| crystal | space group | system | functional | DOS near E_F (about ±0.4 eV) [states/eV per atom] |
|---|---|---|---|---|
| Ru4PtNi | Pm | Pm site ordering | DFT-HSE06 | 0.801 |